Calculated properties

Formula; Case; Theory; Remark; Result
hydroxylated m-ZrO2(-111) surface (4.5 bridging OH/nm²); reaction O-H* + HfCp(NMe2)3 → O-Hf(NMe2)3* + CpH (HfCp(NMe2)3 = (cyclopentadienyl)tris(dimethylamido)hafnium), slab cell with a surface area of 1.33 nm²; r2SCAN+rVV10; other bonds change too; interatomic distance across the newly formed Hf–O bond in the relaxed product 1.91 Å
loss of one I atom from adsorbed AlFI2 to the Al/Rh-terminated RhAl(110) surface, leaving AlFI* and I*; -; harmonic transition-state theory on rev-vdW-DF2; "this method missed its lab check on barriers; a pose with a barely broken bond is lower"; log10 of the reverse rate coefficient in s⁻¹ per surface site at 300 °C, for unit coverages of the reacting species 10.8
amorphous multicomponent oxide with In, Ga and Zn cations in a mole ratio of 1:3:2; Zn atom (bonded to 4 O at 1.92 to 2.13 Å), defect-free, melt-quenched sample 5; r2SCAN with semicore states; "such values missed their lab check; a learned potential made the glass"; nuclear quadrupole coupling constant C_Q of ⁶⁷Zn 22.8 MHz
reaction IrO(MeCp)* → IrO* + (MeCp)* on Ir(211); -; harmonic transition-state theory on optB88-vdW//rev-vdW-DF2; the same calculation in rev-vdW-DF2 missed its lab check on barriers; "lg(k_fwd/s⁻¹) at 200 °C 10.6; lg(k_fwd/s⁻¹) at 300 °C 11.0; lg(k_fwd/s⁻¹) at 400 °C 11.3; log10 of the reverse rate coefficient in s⁻¹ per surface site at 300 °C, for unit coverages of the reacting species 1.8"
amorphous HfO2 and amorphous SiO2 between TiN(001) electrodes with 1.7 more O per nm²; "Ti atom (bonded to 6 N at 1.88 to 2.41 Å; bonded to the added N; 0.3 Å outside the electrode's outer plane against the amorphous HfO2) at interstitial N (2.1 Å into the amorphous HfO2 from the electrode's outer plane) in a stack"; PBEsol ΔSCF on r2SCAN geometries; "atoms' shifts narrowly missed their lab check; one small model of the interface; includes a wider rearrangement of the stack"; "Ti 2p3/2 core-electron binding energy (CEBE) from the Fermi level, with one-line calibration to experiment 456.13 eV; Ti 2p core-level shift relative to the mean binding energy inside the defect-free electrode 0.55 eV; initial-state Ti 2p CLS vs. the mean electrode-interior line without the defect 0.26 eV; Ti 2p BE shift due to core-hole screening, relative to the mean line inside the electrode with the defect absent 0.29 eV"
the reaction CH2N* → CH2* + N* on Si-terminated CoSi2(111); -; rev-vdW-DF2; -; "C-N bond length in the transition state (breaking bond) 2.29 Å; magnitude of the TS imaginary frequency with the slab atoms held fixed 226 1/cm; net charge on the adsorbate at the saddle point (Bader partitioning) -2.00 e; ΔZPE‡ (forward) -0.08 eV"
dissociative (e,2e) ionization of gas-phase Mo(PF3)3 to PF3⁺ and neutral Mo(PF3)2; -; r2SCAN-D4//ωB97X-D3(BJ); "not checked against measurements; a ground state's spin is unsure"; thermodynamic threshold energy at 0 K 13.79 eV
adsorbed Rh4 cluster on otherwise adsorbate-free wurtzite ZnO(10-10); before reaction with the surface; r2SCAN+rVV10; "this method missed its lab check; its magnetic state differs between methods; the flat form isn't level"; energy of the heaped or upright form less the flat-lying form -0.06 eV
the reaction CH3CH(CH3)NCH(O)CHNCH(CH3)CH3* → iPr-dad* + O* on Ni(111); iPr-dad: 1,4-diisopropyl-1,4-diazabutadiene; RPBE//rev-vdW-DF2; not checked against measurements; energy of reaction with all species adsorbed separately -0.96 eV
Ru(10-10)/Cl/Ru(10-10) sandwich (hcp Ru, 6.9 Cl atoms per nm²); from bottom to top, no twist between close-packed directions; DFT (r2SCAN); an idealized interface; net Bader charge per unit area of the Cl -3.5 e/nm²
methylated amorphous SiO2 with 2.8 Si-CH3/nm² and 1.4 OH/nm² (model of SiOCH); reaction OH* + MeSO3H → O3SMe* + H2O (MeSO3H = methanesulfonic acid), slab cell with a surface area of 1.45 nm²; r2SCAN+rVV10; "this method missed its lab check on barriers; a higher saddle may lie on the way; a lower path may exist; one patch of a glass that a learned potential made; the saddle covers only part of the step; the slab may have a lower form"; "Ea from the adsorbed state 0.91 eV; transition-state energy relative to the separated reactants -0.06 eV"
clean molybdenum (110) surface; "reaction Mo(cht)(CO)3 → Mo(cht)(CO)2* + CO* (Mo(cht)(CO)3 = tricarbonyl(cycloheptatriene)molybdenum) at a full inhibitor layer of butanethiol (bound by BuSH → C4H9S* + ½ H2; 5.9 per nm²), less one molecule per cell,, slab cell with a surface area of 1.54 nm²"; optB88-vdW//r2SCAN+rVV10; "not checked against measurements; a higher saddle may lie on the way; from a constrained structure, not a true saddle; other bonds change too; the inhibitors move aside, over an unknown barrier; the top may be a constrained point on the way into the layer"; "transition-state energy relative to the separated reactants 1.81 eV; TS energy on the inhibited surface relative to that on the uninhibited surface, each at its best site 6.46 eV"